Simulation summary

## Ga2B3N5 [Cm], neutral V_N defect (site 2 of 5), 30-atom simulation cell, with respect to the elemental phases
HSE06 results
energy of formation: 3.02 eV

## Ga6Te4SeS, neutral Te vacancy (site 4 of 4) in a sheet, 60-atom cell, from the pure elements
r2SCAN results
energy of formation: 2.32 eV

## NaRb5O2Te [P4/mmm], neutral V_Rb defect (14-fold site), 36-atom simulation cell, with respect to the elemental phases
MACE-MPA-0 (machine-learned potential) results
energy of formation: 1.23 eV

## HgCd7S7Se [R3m], neutral V_S defect (site 1 of 7), 48-atom simulation cell, with respect to the elemental phases
r2SCAN results
energy of formation: 3.08 eV

## CoLaAs2 [P4/nmm], neutral V_Co defect, 32-atom simulation cell, with respect to the elemental phases
PBEsol results
energy of formation: 0.82 eV

## WCoGe2Si2 [P4/mmm], neutral W-on-Ge antisite, 24-atom cell, from the pure elements
HSE06 results
remark: doubtful: it includes the strain energy of another functional's geometry
energy of formation: 1.67 eV

## In3Hf5 [Cmmm], neutral B_i defect, 32-atom supercell, Hf-rich conditions
HSE06 results
remark: doubtful: it includes the strain energy of another functional's geometry
energy of formation: -0.71 eV

## Cd2Hg2S3Te [Pm], neutral Te-on-S antisite (site 2 of 3), 32-atom cell, from the pure elements
LDA results
energy of formation: 0.71 eV

## Sn6Ta6La [P6/mmm], neutral V_Sn defect (site 3 of 3), 26-atom simulation cell, with respect to the elemental phases
HSE06 results
remark: doubtful: it includes the strain energy of another functional's geometry
energy of formation: 3.92 eV

## In2Ni2Mg3 [R-3m], neutral V_In defect, 28-atom simulation cell, with respect to the elemental phases
optPBE-vdW results
remark: doubtful: this method may have relaxed the cell to another structure than the given one
energy of formation: 1.42 eV

## CoIrSr2Si2 [P-4m2], neutral Ir_Si defect, 24-atom simulation cell, with respect to the elemental phases
r2SCAN results
energy of formation: 3.05 eV

## SnAg4Ba2Ge3 [P-4m2], neutral V_Ag defect (site 2 of 3), 40-atom simulation cell, with respect to the elemental phases
r2SCAN results
energy of formation: 1.13 eV

## Pt8Ba2As [Cm], neutral V_Ba defect, 33-atom simulation cell, with respect to the elemental phases
PBEsol results
energy of formation: 4.85 eV

## Sn3Ge13 [Cm], neutral V_Ge defect (site 6 of 13), 48-atom supercell, Ge-rich conditions
r2SCAN results
energy of formation: 2.22 eV

## PtSc6P2Se3 [P-1], neutral V_Se defect (site 2 of 2), 36-atom simulation cell, with respect to the elemental phases
r2SCAN results
energy of formation: 4.49 eV

## Mo2NbTi [Fm-3m], neutral Mo_Nb defect, 32-atom simulation cell, with respect to the elemental phases
PBEsol results
energy of formation: -0.15 eV

## Mn8WNb3 [P3m1], neutral V_Mn defect (site 3 of 4), 36-atom simulation cell, with respect to the elemental phases
PBEsol results
energy of formation: 2.52 eV

## Ge2Sb4STe7 [Pm], neutral Ge_i defect, 28-atom simulation cell, with respect to the elemental phases
PET-OMAD-S (machine-learned potential) results
remark: doubtful: it includes the strain energy of another functional's geometry
energy of formation: 0.75 eV

## AlAu2Mn [P6_3/mmc], neutral O_i defect, 32-atom simulation cell, with respect to the elemental phases
PBEsol results
remark: doubtful
energy of formation: -2.55 eV

## MoTaCN [P3m1], neutral C_N defect (next to 6 Ta), 32-atom simulation cell, with respect to the elemental phases
PET-OMAD-S (machine-learned potential) results
energy of formation: 1.95 eV

## Ti4InBiN2 [P-6m2], neutral Bi-on-Ti antisite (site 2 of 2), 32-atom cell, from the pure elements
PBEsol results
energy of formation: 4.96 eV

## Bi6Ca4O13 [Amm2], neutral V_O defect (site 1 of 5), 46-atom simulation cell, with respect to the elemental phases
HSE06 results
remark: doubtful: it includes the strain energy of another functional's geometry
energy of formation: 1.99 eV

## Ta2ZrMgO8 [P2], neutral Mg_Ta defect (site 2 of 2), 24-atom simulation cell, with respect to the elemental phases
r2SCAN results
remark: doubtful
energy of formation: 8.97 eV

## PtRb2Br2I4 [I4/mmm], neutral Rb_i defect, 36-atom simulation cell, with respect to the elemental phases
WC results
remark: doubtful: it includes the strain energy of another functional's geometry
energy of formation: -1.17 eV

## WTi2Ge2 [P4/mbm], neutral V_Ti defect, 30-atom simulation cell, with respect to the elemental phases
PET-MAD-S 1.6 (machine-learned potential) results
energy of formation: 2.46 eV

## Al2CeGe2 [P-3m1], neutral V_Al defect, 30-atom simulation cell, with respect to the elemental phases
BEEF-vdW results
remark: doubtful: it includes the strain energy of another functional's geometry
energy of formation: 0.40 eV

## AgPdY2 [P4/mmm], neutral Pd_Y defect, 32-atom simulation cell, with respect to the elemental phases
r2SCAN results
energy of formation: 0.27 eV

## Na2TiTeO6 [R-3], neutral Te-on-Ti antisite, 40-atom cell, from the pure elements
HSE06 results
remark: doubtful: it includes the strain energy of another functional's geometry
energy of formation: 8.49 eV

## MgCd2Zn4Te7 [R3m], neutral Mg-on-Zn antisite (site 4 of 4), 42-atom cell, from the pure elements
HSE06 results
energy of formation: -0.87 eV

## Mo3TaS4Te4 [Pm], neutral V_Te defect (site 2 of 4), 24-atom simulation cell, with respect to the elemental phases
HSE06 results
remark: doubtful: it includes the strain energy of another functional's geometry
energy of formation: 1.87 eV

## Ba4SrCa3 [P4/mmm], neutral Sr interstitial, 32-atom cell, from the pure elements
r2SCAN+D3(BJ) results
energy of formation: 1.10 eV

## Cu2NiCo [R3m], neutral Cu_Ni defect, 36-atom simulation cell, with respect to the elemental phases
SOGGA results
remark: doubtful: it includes the strain energy of another functional's geometry
energy of formation: 0.19 eV